DFT results

orthorhombic GeNi2SiTa2 in No. 26, Al_Si center, 1-in-4 replacement by r2SCAN => density of states within about 0.4 eV of the Fermi level 0.557 states/eV per atom
orthorhombic PdSn3Sr2 in No. 69, Li_Pd center, 1-in-4 replacement by PBEsol => density of states within about 0.4 eV of the Fermi level 0.439 states/eV per atom
hexagonal In9Ir2Sr in No. 191, In_Ir^{0} center, 36-atom supercell by r²SCAN+D3(BJ)-ATM+SOC => density of states within about 0.4 eV of the Fermi level 0.323 states/eV per atom
tetragonal Ga2LaNiRh in No. 129, Rh_Ni^{0} center, 30-atom supercell by HISS => density of states within about 0.4 eV of the Fermi level 0.384 states/eV per atom
LaGa2Si2 in P-3m1, Sb substituting for Si, 1 in 18 by r²SCAN+SOC => density of states within about 0.4 eV of the Fermi level 0.358 states/eV per atom
monoclinic Cu2Sc5 in No. 15, V_Sc^{0} center (next to 4 Cu and 8 Sc), 28-atom supercell by r2SCAN => density of states within about 0.4 eV of the Fermi level 0.981 states/eV per atom
LaIr2Ge2 in P4/nmm by PBEsol => density of states within about 0.4 eV of the Fermi level 0.529 states/eV per atom
tetragonal Cu2ZnZr2 in No. 127, Hg_Zn center, 1-in-6 replacement by PBEsol => density of states within about 0.4 eV of the Fermi level 0.898 states/eV per atom
rhombohedral Al3CoNi2Ru2 in No. 160 by HSE03 => density of states within about 0.4 eV of the Fermi level 0.363 states/eV per atom, spin polarisation near the Fermi level -25.39 %, largest spin moment on one atom 2.295 μB
trigonal CoSn2Y6 in No. 157, Al_Sn center, 1-in-6 replacement by PBEsol => density of states within about 0.4 eV of the Fermi level 1.161 states/eV per atom
Sr2Pt3AuGe4 in P-4m2, neutral Ge vacancy (site 2 of 3), 30-atom cell by r²SCAN+SOC => density of states within about 0.4 eV of the Fermi level 0.425 states/eV per atom
trigonal Ga2Ir2LaSr in No. 164 by PBEsol => density of states within about 0.4 eV of the Fermi level 0.566 states/eV per atom
orthorhombic Au3Pd4Y in No. 51, Ag_Au center (site 2 of 3), 1-in-12 replacement by PBEsol => density of states within about 0.4 eV of the Fermi level 0.354 states/eV per atom
cubic FeIrV6 in No. 200, Mn_Fe center, 1-in-4 replacement by PBEsol => density of states within about 0.4 eV of the Fermi level 0.803 states/eV per atom
tetragonal GeSiTi2V2 in No. 99, Ge_Ti^{0} center (next to 4 Ge and 1 Si), 24-atom supercell by LDA => density of states within about 0.4 eV of the Fermi level 0.677 states/eV per atom
orthorhombic MoS8TiV2 in No. 25 by r²SCAN+D3(BJ) => density of states within about 0.4 eV of the Fermi level 0.372 states/eV per atom, spin polarisation near the Fermi level 21.08 %, largest spin moment on one atom 0.883 μB
trigonal C2N3Nb2Ta3 in No. 156, Hf_Ta center (site 1 of 3), 1-in-12 replacement by r²SCAN+SOC => density of states within about 0.4 eV of the Fermi level 0.447 states/eV per atom
hexagonal NSiTi2 in No. 194, V_Ti^{0} center, 32-atom supercell by HSE06 => density of states within about 0.4 eV of the Fermi level 0.329 states/eV per atom
orthorhombic La4NiPt3 in No. 25 by HSE06 => density of states within about 0.4 eV of the Fermi level 0.637 states/eV per atom
monoclinic Ge3Ni2Pd2Ru4Si5 in No. 8 by r2SCAN => density of states within about 0.4 eV of the Fermi level 0.306 states/eV per atom, energy of mixing from Ru2PdNiGe4 and Ru2PdNiSi4 in the Pm structure 13.28 meV/atom
tetragonal O12W4Y in No. 139, Y_i^{0} center, 34-atom supercell by HSE06 => density of states within about 0.4 eV of the Fermi level 0.195 states/eV per atom
monoclinic Al2AuZr2 in No. 12 by r²SCAN+SOC => density of states within about 0.4 eV of the Fermi level 0.566 states/eV per atom
orthorhombic As4Ti4Zr3 in No. 71, Ge_As center (8-fold site), 25% Ge-doped by LDA => density of states within about 0.4 eV of the Fermi level 0.782 states/eV per atom
monoclinic CoHfZn in No. 11 by r2SCAN => density of states within about 0.4 eV of the Fermi level 0.516 states/eV per atom